Calculated properties

When a tungsten-on-hafnium substitution adjacent to a strontium-on-hafnium substitution (WHf–SrHf) in monoclinic HfO$_{2}$ (charge -2, spin 1, about C1 symmetry, nucleus: W with 7 O at 1.95 to 2.24 Å, part of the defect and with the most spin) is calculated with DD-PBE0 on HSE06 geometries, the Voronoi atomic spin population ρ is 1.473 electrons.